Computed values

We ran DFT-LDA on chalcopyrite magnesium silicon nitride and found that its volume is 10.4 Å³ per atom.
When intermetallic Ca3Ag in No. 187 is calculated with DFT-LDA, the volume is 32.5 Å³ per atom.
When RbCsCaH4 in I4mm is calculated with GW (G₀W₀@HSE06), the theoretical band gap is 5.99 eV.
We ran PET-OMAD-S (machine-learned potential) on LaInSi2 in P-3m1 and found that its lowest optical phonon at the zone centre (negative if imaginary) is 53.65 cm⁻¹.
We ran PBE0 on InSbTe3 in No. 11 (lattice parameters set to BiSbTe3 values) and found that its theoretical band gap is 1.06 eV.
We ran hybrid DFT (HSE06) on Zr2TiAu in P4/mmm (+1.6% biaxial strain in the (100) plane) (remark: without LO-TO splitting) and found that its top optical phonon is 232 cm⁻¹.
We ran HISS on Sr2Sb2O5 in No. 12 and found that its theoretical smallest direct gap is 3.331 eV and its hole mass (harmonic mean over directions) is 0.610 m_e.
When Ag3AlGa2O6 (silver aluminum gallium oxide) in No. 12 is calculated with MACE-MPA-0 (machine-learned potential), the volume is 12.2 Å³ per atom.
When SrAgIn in Imm2 is calculated with HSEsol, the density of states within about 0.2 eV of the Fermi level is 0.444 states/eV per atom.
We ran PET-OMat-S (machine-learned potential) on CsKCa2Sb2 (cesium potassium calcium antimonide) in No. 99 and found that its volume is 42.0 Å³ per atom.
When Ag2HgPbS2Se2 in Fmm2 is calculated with DFT (r2SCAN) (remark: without LO-TO splitting), the top optical phonon is 261 cm⁻¹.
We ran AM05 on InTe in Pnnm (remark: doubtful: it includes the strain energy of another functional's geometry) and found that its energy of formation is -0.25 eV per atom. When InTe (I4/mcm) is measured, the formation enthalpy is -17.2 kcal/mol (298 K).
We ran SOGGA11-X on KIrS2 (potassium iridium sulfide) in No. 160 (remark: without LO-TO splitting) and found that its top optical phonon is 349 cm⁻¹.
We ran PET-OMat-S (machine-learned potential) on Ga4Se3S5 in No. 1 (biaxial ε∥ = -2.4%, (001) plane) and found that its energy relative to the unstrained cell is 2.511 meV/atom and its mean in-plane stress, positive in tension is -0.421 GPa.
We ran optPBE-vdW on B2 potassium hydride (biaxial ε∥ = -2.4%, (001) plane) and found that its energy relative to the unstrained cell is 4.470 meV/atom and its mean in-plane stress, positive in tension is -1.426 GPa.
We ran DFT (PBEsol) on Rb3I2ClF6 in No. 12 and found that its mean distance from Cl to its 2 nearest neighbours is 1.877 Å and its mean distance from I to its 2 nearest neighbours is 2.106 Å.
We ran PET-OMAD-S (machine-learned potential) on intermetallic CuScSn in No. 186 (remark: without LO-TO splitting) and found that its top optical phonon is 245 cm⁻¹.
We ran WC on ErFe2Si2 (erbium iron silicide) in No. 139 (biaxial ε∥ = +1%, (001) plane) and found that its spin polarisation near the Fermi level is -83.55 % and its largest spin moment on one atom is 2.565 μB.
When Fe3GaSb2 (iron gallium antimonide) in No. 191 is calculated with PBEsol+DMFT, the largest lasting moment of a d shell in the paramagnet is 1.595 μB, the largest instantaneous moment of a d shell is 2.235 μB and the mass enhancement of the quasiparticles is 3.779.
We ran rev-vdW-DF2 on WZ indium(III) arsenide (+1.6% uniaxial deformation along [0001], cell otherwise fixed) and found that its energy relative to the unstrained cell is 2.233 meV/atom and its uniaxial stress, positive in tension is 1.516 GPa.
We ran TM on SrLaBiS in R3m and found that its volume is 31.7 Å³ per atom.
We ran DFT (PBEsol) on La2Ag2SiGa in No. 156 and found that its resistivity times mean free path, ρλ (in the basal plane) is 18.91 10⁻¹⁶ Ω m², its resistivity times mean free path, ρλ (along c) is 21.32 10⁻¹⁶ Ω m², its Poisson's ratio (Hill average) is 0.330, its longitudinal speed of sound in a polycrystal is 3.980 km/s, its transverse speed of sound in a polycrystal is 2.006 km/s and its elastic Debye temperature is 234.9 K.
We ran HISS on intermetallic AgNi2Ga in No. 123 and found that its theoretical band gap is 0.00 eV.
When WNbSi4 in P4/nmm is calculated with DFT-LDA, the density of states within about 0.4 eV of the Fermi level is 0.234 states/eV per atom.
When Fr2KTl3Cl6 in Amm2 is calculated with DFT (PBEsol), the mean electron mass is 0.51 electron masses.
When TiSiC2 in No. 31 is calculated with PET-MAD-S 1.6 (machine-learned potential), the energy of formation is -0.25 eV per atom.
When intermetallic PtZn3 in No. 194 is calculated with HSE12s, the theoretical band gap is 0.00 eV.
We ran MACE-MPA-0+D3(BJ) (machine-learned potential) on InSbSeTe2 in No. 12 (uniaxial [010] strain of +1%) and found that its energy relative to the unstrained cell is 0.401 meV/atom and its uniaxial stress, positive in tension is 0.429 GPa.
When Ti4C2SbTe in P-6m2 is calculated with PET-OMat-S (machine-learned potential), the shear modulus (Hill average) is 83.03 GPa, the Young's modulus (Hill average) is 206.6 GPa, the elastic constant C11 is 241.2 GPa, the elastic constant C12 is 92.17 GPa, the elastic constant C13 is 78.21 GPa and the elastic constant C33 is 233.5 GPa.
When AlInWO6 (aluminum indium tungsten oxide) in No. 149 is calculated with hybrid DFT (HSE06), the theoretical smallest direct gap is 3.943 eV.
When Zn3SeTe2 in P3m1 is calculated with PET-OMat-S (machine-learned potential), the energy of formation is -0.53 eV per atom.
When In2PAs in C2/m is calculated with TM, the hole mass (harmonic mean over directions) is 0.104 m_e.